DFT results

* Co4La2SiGeN2 [Amm2, no. 38], NSP calculation: hybrid DFT (HSE06) average DOS within approximately ±0.4 eV of the Fermi level 0.529 states/eV per atom
* InTlAg2Sr12 [Cmmm, no. 65]: optB88-vdW average DOS within approximately ±0.4 eV of the Fermi level 0.910 states/eV per atom
* CuMo6Ti5 [Immm, no. 71]: hybrid DFT (HSE06) average DOS within approximately ±0.4 eV of the Fermi level 0.969 states/eV per atom
* RhRuZrMg [F-43m, no. 216]: rev-vdW-DF2 average DOS within approximately ±0.4 eV of the Fermi level 0.560 states/eV per atom
* VTi3S3Se5 [P3m1, no. 156], under uniaxial strain of -1.5% in the [1-100] direction: BEEF-vdW average DOS within approximately ±0.4 eV of the Fermi level 0.466 states/eV per atom, spin polarization near the Fermi level -10.23 %, largest local spin magnetic moment μ_spin 0.866 Bohr magnetons
* Mo9Ta3W4 [Pm-3m, no. 221], +2.4% biaxial strain parallel to (110): DFT (r2SCAN) average DOS within approximately ±0.4 eV of the Fermi level 0.445 states/eV per atom, energy difference ΔE with respect to the unstrained lattice 22.75 meV/atom, mean in-plane normal stress in the tension-positive convention 9.630 GPa
* Ni3ZrGe2 [P63/mmc, no. 194], lattice parameters set to TiNi3Ge2 values: DFT-LDA average DOS within approximately ±0.4 eV of the Fermi level 0.561 states/eV per atom
* In3Ga9N2 [P-3m1, no. 164]: DFT (PBEsol) average DOS within approximately ±0.4 eV of the Fermi level 0.416 states/eV per atom
* Pt2WMoNbSi6 [P1, no. 1], P1 chemical order, 0% hetero-pairs: DFT (PBEsol) (remark: doubtful: the average over energy may be far from the value at the Fermi level itself, and can even change the other way) average DOS within approximately ±0.4 eV of the Fermi level 0.468 states/eV per atom
* Ru3Co2Sc6 [Immm, no. 71]: SOGGA average DOS within approximately ±0.4 eV of the Fermi level 0.710 states/eV per atom
* WNb2TaSe8 [Imm2, no. 44]: rev-vdW-DF2 average DOS within approximately ±0.4 eV of the Fermi level 0.617 states/eV per atom
* C14 Co3Mo2Si: SOGGA average DOS within approximately ±0.4 eV of the Fermi level 1.150 states/eV per atom